compound, system, theory, remark, result
hydroxylated (-111) face of monoclinic-phase HfO2 with singly coordinated OH at 2.3 nm⁻² and bridging OH at 2.3 nm⁻², "band of the bend of CH bonded to two C (mixed with the C-C stretch of CH bonded to two C; the highest in wavenumber of 9 such; one mode per cell) at the reacting site after the step OH* + aniline → NHPh* + H2O, 1.3 nm² cell", r2SCAN+rVV10, not checked against measurements; the product may have lower forms, "integrated IR absorption intensity per cell, polarised along the surface normal 17 km/mol"
aqueous Si–Si bond cleavage in Si(SiH3)(OH)2-SiH3 (a cluster model of silicon) by H2O with the assistance of H3PO4, "3 further explicit waters, etchant at 1 mol/L, direct path with no adduct", r2SCAN-D4/SMD//B3LYP-D4, this method missed its lab check; the change with temperature is unreliable, log10 of the Eyring rate constant per bond (s⁻¹) at 80 °C and 1 M etchant -1.7; log10 of the Eyring rate constant per bond (s⁻¹) at 160 °C and 1 M etchant -0.9
H-covered AlN(000-1), "reaction Al(CH3)3(g) + H* → Al(CH3)2* + CH4(g) (exchange with a surface group; the molecule's C atom bonds to the surface group's H atom, and the rest of the molecule stays on the surface) at a surface N atom, H on three top atoms in four, 1.00 nm² cell", transition-state theory on RPBE//r2SCAN+rVV10, not checked against measurements, "log10 of the rate in s⁻¹ per unoccupied site for gas-phase reactant at 1 Torr crossing the barrier at 1100 °C -1.9; log10 of the rate in s⁻¹ per unoccupied site for gas-phase reactant at 1 Torr crossing the barrier at 1350 °C -1.6; log10 of the rate in s⁻¹ per unoccupied site for gas-phase reactant at 1 Torr crossing the barrier at 1600 °C -1.4; log k (base 10, s⁻¹) referenced to the adsorbed state, T = 1100 °C 9.2; log k (base 10, s⁻¹) referenced to the adsorbed state, T = 1350 °C 9.9; log k (base 10, s⁻¹) referenced to the adsorbed state, T = 1600 °C 10.4"
the aqueous cleavage of the Si-Si bond of Si(SiH3)2(OH)-SiH3 (a cluster model of silicon) by H3PO4, "3 further explicit waters, etchant at 1 mol/L, direct path with no adduct", PBE0-D3(BJ)/SMD//B3LYP-D4, this method missed its lab check, "free energy of activation ΔG_act (25 °C, max. rise from reactants or any prior minimum) 120.7 kJ mol⁻¹; log10 of the Eyring rate constant per bond (s⁻¹) at 25 °C and 1 M etchant -8.3"
argutite (germanium dioxide), "oxygen-site vacancy (V_O), charge +1, spin 1/2, about C2v symmetry, nucleus: Ge with 6 O at 1.87 to 1.95 Å, 3.41 Å from the atom with the most spin", PBEsol on HSE06 geometries, this charge is never the stable one; the isotropic part lacks core polarization, ⁷³Ge isotropic HF parameter a -43.9 MHz; b(⁷³Ge) (hyperfine tensor with A∥ = a + 2b) -1.21 MHz
"loss of one H atom from adsorbed CH2OH to the Si/Ti-terminated Ti5Si3(0001) surface, leaving CHOH* and H*", -, optB88-vdW//rev-vdW-DF2, not checked against measurements; the program warned about an electronic state, reaction energy with each species adsorbed separately -0.69 eV
tetragonal (P42/nmc) HfO2 with Gd on 6.25% of the cation sites and compensating vacancies on 1.56% of the O sites, "clamped to the polar phase's (001) plane at -1% biaxial strain, in its own lowest orientation, one quasi-random Hf30Gd2O63 cell", r2SCAN+rVV10, "the tetragonal cell is distorted, and is tetragonal only on average; the atoms moved further after the cell was relaxed, which leaves some stress", crystal density 10.486 g cm⁻³; ω_eff of the polar phonons 212 cm^-1
a 3-layer stack of WSe2 in AbA CaC AbA stacking, "sites lettered from the bottom, anions in capitals", rev-vdW-DF2 with spin-orbit coupling, not checked against measurements, CBM weight on layer 2 from the bottom 55 %; CBM weight on layer 3 from the bottom 22 %
the gas-phase reaction [BaF2]2 → 2 BaF2, -, ωB97M-V//PBE0-D3(BJ), not checked against measurements, "dissociation enthalpy at 298 K 237.1 kJ mol⁻¹; ΔG (298 K, 1 bar) 186 kJ mol⁻¹; ΔG (500 K, 1 bar) 151 kJ mol⁻¹; ΔG (700 K, 1 bar) 116 kJ mol⁻¹"
polar orthorhombic (Pca21) HfO2 with N on 6.25% of the anion sites and compensating vacancies on 3.12% of the O sites, "stress-free, Hf32O58N4 cell", HSE06, not checked against measurements, "Hill bulk modulus, B_H 220 GPa; G_VRH 108 GPa"
clean molybdenum (110) surface, "inhibitor layer of chlorotrimethylsilane (bound by SiMe3Cl → SiC3H9* + Cl*), 1.54 nm² cell", optB88-vdW//r2SCAN+rVV10, r2SCAN+rVV10 missed its lab check on layers' densities and losses; its electronic state is in doubt, mean reaction energy of the molecules added between 0 and 0.7 per nm² -2.23 eV; mean reaction energy of the molecules added between 0.7 and 1.3 per nm² -2.46 eV; mean reaction energy of the molecules added between 1.3 and 2 per nm² -2.23 eV; mean reaction energy of the molecules added between 2 and 2.6 per nm² -1.03 eV
gas-phase reaction Ge(OMe)4 + HF → GeF(OMe)3 + MeOH, -, ωB97M-V//PBE0-D3(BJ), not checked against measurements; the barrier from the reactants' complex may be much higher, "single-step enthalpy of the transition state relative to separated reactants at 298 K 18.7 kJ mol⁻¹; apparent Gibbs free energy barrier of the single step at 298 K and 1 bar, relative to infinitely separated reactants 64 kJ mol⁻¹; apparent Gibbs free energy barrier of the single step at 500 K and 1 bar, relative to infinitely separated reactants 95 kJ mol⁻¹; apparent Gibbs free energy barrier of the single step at 700 K and 1 bar, relative to infinitely separated reactants 124 kJ mol⁻¹"